Computed values

short-circuited metal-insulator-metal stack of Ir(110), tetragonal P42/nmc HfO2(100) and Ir(110), 8 cation planes thick, clamped to the polar phase's lattice, pseudocubic indices, fourfold axis in the plane along the polar phase's long axis, fcc Ir strained to fit the film, abrupt single-domain model, at the narrower of its two interfaces
functional: r2SCAN+rVV10
remark: not checked against measurements; the film reconstructed here
interplanar distance from the film's interfacial cation layer to the nearest electrode plane: 2.71 Å
corrugation of the electrode plane nearest the film: 0.31 Å
σ_Bader (electrode half next to the interface): -0.06 e/nm²
average atoms-in-molecules (AIM) charge q(O) of the film's outermost oxygen: -1.18 e
maximum O–cation rumpling at the film's termination (positive for O outward): 1.00 Å

a single Hf adatom at a close-packed step of Ir(100)
functional: transition-state theory on PBEsol with r2SCAN+rVV10's prefactor
remark: the same calculation in r2SCAN+rVV10 missed its lab check on barriers
edge-diffusion jump rate per path along the base of the step at 25 °C: 1.2 s⁻¹
edge-diffusion jump rate per path along the base of the step at 100 °C: 370 s⁻¹
edge-diffusion jump rate per path along the base of the step at 250 °C: 250000 s⁻¹
edge-diffusion jump rate per path along the base of the step at 400 °C: 9.3e+06 s⁻¹

S solute atom at the [1-10]-axis Σ3 symmetric tilt CSL boundary on the (112) plane of bcc W, replacing W at the most compressed boundary site, coverage of one solute atom per 0.74 nm²
functional: r²SCAN
remark: this method missed its lab check
segregation energy from substitutional solution in bulk tungsten (negative when the solute is bound): -0.16 eV

Mg on Ga's site near the interface of amorphous Al2O3 on amorphous InGa3Zn2O8, 0.3 Å into the amorphous InGa3Zn2O8 from interface 1, at a site bonded to 4 O
functional: HSE
remark: one site in one model; this method missed its lab check
isotropic 17O hyperfine splitting constant of the atom bearing the most spin density, in the 0 charge state: -49.0 MHz

diffusion of subsurface O toward the Si-terminated PtSi(011) surface, b < a < c, 1.3 × 10¹⁴ cm⁻² O, initial state the most stable site at 2.37–4.73 Å, final state the most stable site up to 2.37 Å deep
functional: rev-vdW-DF2
remark: not checked against measurements
ZPE-uncorrected overall barrier: 0.66 eV
ΔZPE‡: -0.03 eV
frequency factor at 300 °C: 6.7e+12 s⁻¹

rutile TiO2 [P42/mnm], Ir on Ti's site, net spin 0 μB at charge -1 and 1 μB at charge -2
functional: HISS
remark: depends on the cell's size; the host also self-traps holes; such values missed their lab check
Eem for hole capture at q = -2 (vertical, if radiative): 2.29 eV

bare (-111) surface of monoclinic ZrO2, O atom (bonded to N, and to Zr of the surface) of intact adsorbed N2O, θ = 0.75 nm⁻²
functional: PBEsol ΔSCF on r2SCAN+rVV10 geometries
remark: not checked against measurements; less sure, as electrons probably drifted into a level that the hole pulls down
ΔBE(O 1s) vs. O bonded to N in N2O(g): -0.93 eV

PbTiO3(001) thin-film capacitor (polar tetragonal P4mm phase) with VN(001) electrodes at zero bias (short circuit), 16 cation planes thick, ending in TiO2 below and PbO above, rock-salt VN strained to fit the film, abrupt single-domain model, polarized toward the top interface, planes counted from the interface that the polarization points away from
functional: r2SCAN+rVV10
remark: not checked against measurements; the electrode is strained by up to 5.3%
DOS at the Fermi level in cation layer 7: 0.059 per eV per cation
DOS at the Fermi level in cation layer 8: 0.00089 per eV per cation
DOS at the Fermi level in cation layer 9: 0.083 per eV per cation
DOS at the Fermi level in cation layer 10: 0.0015 per eV per cation
DOS at the Fermi level in cation layer 11: 0.14 per eV per cation
DOS at the Fermi level in cation layer 12: 0.0029 per eV per cation

bare (110) face of RuAl, surface Ru atom (bonded to 6 Al and 4 Ru, and to Mg of the adsorbate; level with the adsorbate-free surface's top heavy atom; one of 2 alike) beside intact adsorbed MgCp2, θ = 1.00 nm⁻²
functional: RPBE ΔSCF on r2SCAN+rVV10 geometries
remark: its lab check passed, but had no case like this; partly dissociated, with a bond stretched by over 18%; at best metastable, as a reacted form is lower
ruthenium 3d5/2 core-electron binding energy shift (ΔCEBE) from the same level in the substrate: -0.12 eV

interstitial H atom near the interface of a HfO2 layer on Si(001), 0.5 Å into the Si from interface 2, the lower (001) face of Si against HfO2, bonded to 1 O at charge +1, bonded to 2 Hf at charge -1, Fermi level at the VBM of Si, against H2 molecules
functional: HISS
remark: one site in one model; its depth differs with its charge; not checked against measurements
formation energy (q = +1): -0.93 eV
formation energy (q = -1): 1.20 eV

amorphous Si3N4 with 4.3 F and 4.3 NH per nm², band of the Si-N stretch of NH bonded to two Si (mixed with the Si-F stretch of F bonded to Si; one mode per cell), 1.2 nm² surface cell
functional: GGA-PBEsol
remark: such values missed their lab check in r2SCAN+rVV10; one small patch, and a learned potential made the glass
ω_harm: 905 cm⁻¹

NV [P-6m2, hexagonal], bound F–vacancy pair, with the vacancy on the V site,, F with 2 V and 4 N neighbors, incl. V vacancy formation, μ_F from HF with H2 as product, μ_V from pure V
functional: RPBE on rescaled r2SCAN geometries
remark: not checked against measurements
solution energy without ZPE correction: 6.86 eV
solution energy with zero-point vibrational energy (ZPVE) evaluated at the r2SCAN level: 6.85 eV

4H-SiC(0001) slab whose top-layer Si atoms are each capped with a single H, etch step (*C)3Si• + HF(g) → (*C)3SiF + H(g) (the dangling bond taking F from HF), cell area 0.98 nm²
functional: HSE06-D3(BJ)//r2SCAN+rVV10
remark: this method missed its lab check on barriers; a lower path may exist; on the hexagonally stacked one of this polytype's two terraces; semilocal DFT tends to lower or remove radicals' barriers
forward barrier from the adsorbed state: 1.05 eV
ΔE‡ measured from the separated reactants: 0.85 eV
reverse barrier height measured from the adsorbed product state: 1.28 eV

single Ru adatom on monolayer h-BN under 3% of biaxial tension
functional: GGA-PBEsol
remark: the same calculation in r2SCAN+rVV10 missed its lab check on barriers
hopping barrier along the easiest diffusion direction: 0.603 eV

clean Al(111) surface after addition of 7.3 H/nm², recoil ejection of AlH from the surface, kick along the outward normal to the group AlH as a whole, which has 2 Al-Al and 3 Al-H bonds to the surface and whose Al lies 1.58 Å below the highest atom, 0.83 nm² cell at 0 K, one trajectory after a recoil of 3.967 eV, the departing fragment being the kicked atoms with any ligands that hung on them, less any that have broken away
functional: r2SCAN molecular dynamics
remark: the fragment may still share charge with the slab where its flight was stopped
F_max, restoring force on the departing fragment: 2.99 eV/Å
Δz of the departing fragment at the maximum restoring force: 1.08 Å

CH3 adsorbed on the Al/Cu-terminated (101) surface of θ-CuAl2
functional: rev-vdW-DF2
minimum bond length from adsorbed-species carbon to surface aluminum: 2.00 Å
C–H bond length in the adsorbate: 1.10 Å